[r2SCAN] Mg3Rh5 [Cmmm]: Rh-4d N(E_F) per eV per Rh atom = 1.34